| Compound | Symmetry | Case | Functional | Remark | Highest phonon wavenumber at q = 0 (without LO–TO splitting) [cm^-1] |
|---|---|---|---|---|---|
| Al2 Ga1 N2 P1 | P21 | - | PET-OMAD-S (machine-learned potential) | without LO-TO splitting | 663 |
| CsCl-type LuHg | - | - | PET-OMAD-S (machine-learned potential) | without LO-TO splitting | 87 |
| As1 In6 P4 Sb1 | Cm | -1.5% biaxial strain in the (010) plane | r2SCAN meta-GGA | without LO-TO splitting | 331 |
| Al1 As1 O4 | I41/amd | - | r2SCAN meta-GGA | without LO-TO splitting | 954 |
| Ca1 O2 Tl2 | R-3m | - | rev-vdW-DF2 | without LO-TO splitting | 435 |
| Co3 Mn1 | Pm-3m | - | DFT-LDA | without LO-TO splitting | 291 |
| TaNb3C4 | Pm-3m | - | MACE-MPA-0 (machine-learned potential) | without LO-TO splitting | 534 |
| C3 Mg2 | C2/m | +2.4% uniaxial strain along [001] | r2SCAN meta-GGA | without LO-TO splitting | 1729 |